PET-MAD-S 1.6 (machine-learned potential) gives the monoclinic Al3PAs2(010) surface in No. 9 (17.9 Å thin film) an E_surf of 0.91 J/m².
r2SCAN gives the C54 titanium disilicide(001) surface (10.6 Å thin film) (remark: doubtful: it includes the strain energy of another functional's geometry) an E_surf of 2.00 J/m².
PW91 gives a (010)-oriented surface of froodite (Bi2Pd) (6.5 Å thin film) (remark: doubtful: it includes the strain energy of another functional's geometry) an E_surf of 0.62 J/m².
PBEsol gives the (110) surface of MgAg2Cd in Fm-3m (9.3 Å film) an E_surf of 0.94 J/m².
MS2 predicts that the alpha-germanium telluride(11-20) surface in No. 160 (6.3 Å thin film) (remark: doubtful: it includes the strain energy of another functional's geometry) has an E_surf of 0.42 J/m².
PBE predicts that the trigonal AlB3N4(11-20) surface in No. 156 (5.4 Å thin film) has an E_surf of 0.02 J/m².
PW91 predicts that the (010) surface of Ta2O5 in Cmmm (13.1 Å film) (remark: doubtful: it includes the strain energy of another functional's geometry) has an E_surf of 0.61 J/m².
r2SCAN gives the trigonal In2CO(11-20) surface in No. 156 (3.7 Å thin film) an E_surf of 0.89 J/m².
SevenNet-l3i5 (machine-learned potential) gives the monoclinic gallium aluminum arsenide Ga3Al2As5(010) surface in No. 8 (4.0 Å thin film) an E_surf of 0.50 J/m².
LDA predicts that the (010) surface of Li2TaNbN4 in C2/m (6.1 Å film) has an E_surf of 2.00 J/m².
PBEsol predicts that the rutile ruthenium(IV) oxide(100) surface (4.5 Å thin film) has an E_surf of 1.67 J/m².
SevenNet-0 (machine-learned potential) predicts that the (11-20) surface of CoNiSi4 in R-3m (5.7 Å film) has an E_surf of 0.99 J/m².
rev-vdW-DF2 gives the trigonal intermetallic TaWMo(11-20) surface in No. 156 (11.3 Å thin film) (remark: doubtful: it includes the strain energy of another functional's geometry) an E_surf of 3.28 J/m².
PBEsol gives the orthorhombic intermetallic CoPt2Ni2(010) surface in No. 44 (3.6 Å thin film) an E_surf of 2.37 J/m².
PBEsol gives the (100) surface of Re2RuPtSi2 in Pmn21 (7.9 Å film) an E_surf of 2.75 J/m².
PET-OMat-S+D3(BJ) (machine-learned potential) predicts that a (110)-oriented surface of cubic rhodium triantimonide (RhSb3) in No. 204 (3.3 Å thin film) has an E_surf of 1.14 J/m².
PBEsol gives the (100) surface of InGaTe5 in I-4 (11.9 Å film) an E_surf of 0.24 J/m².
AM05 gives the monoclinic cobalt nickel silicide CoNiSi2(001) surface in No. 4 (8.8 Å thin film) (remark: doubtful: it includes the strain energy of another functional's geometry) an E_surf of 1.73 J/m².
MEAM (force field) gives the (0001) surface of CoNi2 in P-3m1 (18.0 Å film) an E_surf of 1.58 J/m².
MACE-MPA-0+D3(BJ) (machine-learned potential) predicts that the hexagonal sodium barium phosphide NaBaP(10-10) surface in No. 189 (13.6 Å thin film) has an E_surf of 0.80 J/m².
PBE gives the (010) surface of PbGeO4 in Cmmm (6.9 Å film) an E_surf of 0.53 J/m².
LDA predicts that the monoclinic intermetallic Ni2Cu3(001) surface in No. 12 (11.8 Å thin film) (remark: doubtful: it includes the strain energy of another functional's geometry) has an E_surf of 2.85 J/m².
r2SCAN predicts that a (010)-oriented surface of orthorhombic titanium dioxide (TiO2) in No. 62 (7.5 Å thin film) (remark: doubtful: it includes the strain energy of another functional's geometry) has an E_surf of 0.50 J/m². Experiment gives TiO2 (rutile, P42/mnm) a mean surface energy of 2.2 J/m² (calorimetry).
MACE-MPA-0 (machine-learned potential) gives the L12 NbCo3(111) surface in No. 221 (6.2 Å thin film) an E_surf of 2.27 J/m².